With r²SCAN, we obtain for L12 MnNi3 (uniaxial strain ε = +1% along [001]) an average DOS within approximately ±0.2 eV of the Fermi level of 0.484 states/eV per atom, a mean carrier speed at the Fermi energy of 4.676 10⁵ m/s, a DOS spin polarization near EF of -25.47 %, a max. atomic spin moment ms of 3.623 μB, an E_strain of 0.589 meV/atom and a uniaxial tensile stress (negative in compression) of 1.677 GPa. In the lab, unstrained MnNi3 (Pm-3m) shows an ordered moment of 3.18 μB (powder, for Mn, ordered, W = 0.905, neutron diffraction). With r²SCAN+D3(BJ), we obtain for Au2Al2SeS3 (space group Pm) an electron effective mass of 0.40 m0. With r²SCAN+D3(BJ), we obtain for Hf2TiSe4S2 (space group C2/m) an orientationally averaged effective hole mass (harmonic average) of 0.239 m0 and a maximum zone-centre vibrational frequency of the computational cell of 322.6 1/cm. With r²SCAN, we obtain for Li2MgCdBiSb (space group Pmm2) (+5.4% shear deformation between [001] and [100]) an E_strain of 6.637 meV/atom and a stress in shear of 1.543 GPa. With HSE, we obtain for Ag2HgSiS2Se2 (space group Fmm2) a calculated direct gap Eg,dir of 1.320 eV. Calculations on 2H-gold with BEEF-vdW yield an average DOS within approximately ±0.2 eV of the Fermi level of 0.299 states/eV per atom and a mean carrier speed at the Fermi energy of 12.99 10⁵ m/s. Calculations on In4S4TeSe (space group Imm2) (+4.5% shear deformation between [010] and [001]) with r²SCAN yield a calculated band gap of 1.9 eV. With GGA-PBEsol, we obtain for SrCaZrPbO6 (space group R3) (+0.8% uniaxial strain along [1-100]) (remark: without LO-TO splitting) a highest optical phonon frequency at Γ of 689 1/cm. With HSE06+D3(BJ), we obtain for La2CCl2 (space group P-3m1) a formation energy per atom of -1.6 eV/atom. Calculations on Sc4ZrO4 (space group I4/m) with SevenNet-0 (machine-learned potential) (remark: without LO-TO splitting) yield a highest optical phonon frequency at Γ of 326 1/cm. Calculations on Ge3C (space group P-4m2) with optPBE-vdW yield an elastic tensor component C33 of 162.0 GPa, an elastic tensor component C44 of 76.64 GPa, a ν (Hill average) of 0.207, an empirically predicted hardness HV of 9.425 GPa, a polycrystalline longitudinal elastic wave velocity vl of 5.605 km/s and a transverse acoustic velocity vT in polycrystalline form of 3.405 km/s. With WC, we obtain for L12 Ni3Sn an average DOS within approximately ±0.2 eV of the Fermi level of 0.697 states/eV per atom and a mean carrier speed at the Fermi energy of 1.468 10⁵ m/s. With PET-OMat-S (machine-learned potential), we obtain for BaCa2SeO6 (space group R-3) (-2% (0001) biaxial strain) a lowest q = 0 optical phonon frequency ν_opt (minus sign if imaginary) of 142.8 1/cm. Calculations on EuFeGe3 (space group I4mm) with GGA-PBEsol yield a compression modulus of 98 GPa. Calculations on Co6Zn3Si2Ge (space group Cmmm) (+2% (001) biaxial strain) with SevenNet-0 (machine-learned potential) (remark: without LO-TO splitting) yield a highest optical phonon frequency at Γ of 337 1/cm. Calculations on LiMgP (space group R-3m) with HSE yield a calculated direct gap Eg,dir of 2.823 eV.